Compound  Space group  Theory  Bulk modulus [GPa]
C12H13N3O4  Cc  r²SCAN+rVV10  16
Mo2(PO4)3  P1  r²SCAN+U  52
In2HfSc  P4/mmm  r²SCAN  88
ErZnAsO  P4/nmm  r²SCAN  87